Calculated properties

According to HSE06, an O vacancy with added 2 F near the interface of SiO2 on the polar faces of 4H-SiC (2.6 Å into a-SiO2 from interface 1, SiO2/4H-SiC(0001) (Si face)) (remark: one site in one model; shallow levels aren't counted) has a thermodynamically stable charge state over the entire 4H-SiC band gap of 0.00 e.
According to RPBE, a cluster of 6 Fe atoms on the clean W termination of WC(0001) (putative global minimum, unreacted with the surface) (remark: the same calculation in r2SCAN+rVV10 missed its lab check; a larger cell may hold a lower, longer shape) has an energy released per atom when isolated adatoms aggregate into the cluster (positive if exothermic) of 0.26 eV, an energy required to detach a single atom from the cluster onto the bare surface as an isolated adatom of 0.41 eV, an excess energy per atom relative to the bulk metal of 0.30 eV, an E_bind per atom, free-atom reference (positive = stable) of 3.97 eV, a dissociation energy into adsorbed 4-atom and 2-atom clusters of 0.61 eV and a dissociation energy into adsorbed 3-atom and 3-atom clusters of 0.63 eV.
At the r2SCAN on HSE06 geometries level, chromium at the titanium position in tetragonal strontium titanate (charge 0, spin 1, about C1 symmetry, nucleus: O with 1 Ti at 1.92 Å, 1 Cr at 1.96 Å and 2 Sr at 2.68 to 2.69 Å, 1.96 Å from the atom with the most spin) (remark: some of the distortion may be the host's own; in a test radical the isotropic part was over 25% off the all-electron value) shows an isotropic ¹⁷O hyperfine constant A_iso of -1.03 MHz and a ¹⁷O dipolar hyperfine coupling T (A∥ = a_iso + 2T) of 1.42 MHz.
At the r2SCAN level, an O atom (bonded to 1 In and 2 Ga; 3.62 Å from the defect) at an O vacancy holding one H (charge +1; as H on metal; the missing O was bonded to 1 In and 2 Ga; nearest metals Ga at 1.8 Å, Ga at 2.2 Å, In at 3.3 Å, In at 3.4 Å and Ga at 3.5 Å) in non-crystalline In–Ga–Zn oxide with [In]:[Ga]:[Zn] = 1:2:1 (remark: such values missed their lab check; a learned potential made the glass) shows an oxygen-17 quadrupolar coupling C_Q of 4.70 MHz and an asymmetry parameter of the nuclear quadrupole interaction of 0.65.
At the transition-state theory with Eckart tunneling on PBE0-D3(BJ)//ωB97X-D3(BJ) level, the gas-phase protolysis AlF2I + HI → AlFI2 + HF (remark: the same calculation in ωB97M-V missed its lab check on rates) shows a log10 of the bimolecular rate constant in cm³/(molecule·s) at 100 °C (high-pressure limit) of -13.2, a log10 of the bimolecular rate constant in cm³/(molecule·s) at 200 °C (high-pressure limit) of -12.6, a log10 of the bimolecular rate constant in cm³/(molecule·s) at 300 °C (high-pressure limit) of -12.4 and a log10 of the bimolecular rate constant in cm³/(molecule·s) at 400 °C (high-pressure limit) of -12.4.
According to PBEsol on r2SCAN+rVV10 geometries, a shorted MIM capacitor with a wurtzite Al0.67Sc0.33N(0001) dielectric and Pt(111) electrodes (8 cation planes thick, ordered alloy with zigzag chains of the rarer cation, fcc Pt strained to fit the film, abrupt single-domain model, polarized from bottom to top, with one N vacancy in the outermost layer at the bottom interface, one per 55 Å², neutral cell) (remark: not checked against measurements) has an uncorrected energy cost of creating a vacancy, taking N2 at 0 K as the reference state of 1.06 eV.
At the RPBE level, a 5-atom silver nucleus on the clean RuAl(110) surface (putative global minimum, unreacted with the surface) (remark: the same calculation in r2SCAN+rVV10 missed its lab check) shows an energy released per atom when isolated adatoms aggregate into the cluster (positive if exothermic) of 0.14 eV, an energy required to detach a single atom from the cluster onto the bare surface as an isolated adatom of 0.24 eV, an excess energy per atom relative to the bulk metal of -0.12 eV, an E_bind per atom, free-atom reference (positive = stable) of 2.13 eV and a dissociation energy into adsorbed 3-atom and 2-atom clusters of 0.26 eV.
According to rev-vdW-DF2, solid Ti(C12H28N2Si2)2 (C12H28N2Si2 has SMILES C[Si](C)(C)[N-]C1CCCCC1[N-][Si](C)(C)C) (molecular crystal, space group P31, 3 formula units per primitive cell, hypothetical packing copied from the Zr analogue) (remark: this method missed its lab check on differences between like compounds; this functional's sublimation energies depend on the pseudopotentials) has a sublimation energy excluding zero-point and thermal contributions of 144.4 kJ mol⁻¹, a molar enthalpy of sublimation at T = 298 K, taken as the electronic sublimation energy minus 2RT of 139.4 kJ mol⁻¹, a cohesive energy of the crystal relative to unrelaxed molecules of 148.3 kJ mol⁻¹ and an energy change on relaxing an isolated molecule from its crystal geometry of -3.9 kJ mol⁻¹.